formula & space group & system & theory & remark & result & experiment \\
\hline
rhombohedral MnCo$_{4}$Te$_{6}$ & R-3, #148 & - & PBEsol & not the ground state & total magnetic moment per atom 0.3 μB per atom & - \\
tetragonal F (fluorine) & I4/m, #87 & external pressure of 4 GPa & DSH & - & calculated energy band gap 12.1 eV & - \\
hexagonal SrAg$_{3}$Al$_{2}$ & P6/mmm, #191 & uniaxial strain ε = +3% along [0001] & r2SCAN+rVV10 & doubtful & energy relative to the unstrained structure 5.521 meV atom⁻¹ & - \\
tetragonal calcium titanate & - & uniaxial strain ε = -0.75% along [001] & SCAN & - & calculated energy band gap 2.8 eV & unstrained CaTiO3 (Pnma): band gap = 3.5 eV (approximate value) \\